Simulation summary

When BF3 adsorbed on bare AlN(10-10) (coverage 1.08 per nm², intact) is calculated with HSE06-D3//r²SCAN+rVV10 (remark: not checked against measurements; at best metastable, as a reacted form is lower in r2SCAN+rVV10; a bond of the surface opens), the binding energy to the surface (negative if bound) is -0.41 eV.